DFT results

intermetallic Al2Ti [Cmmm], vacancy-O pair (V_Al–O_i), Al(4j) vacancy, axes chosen with b > a by PBEsol + defect scattering theory (remark: not checked against measurements) → Δρ0,avg/c in the dilute limit 38.8 μΩ cm per at.%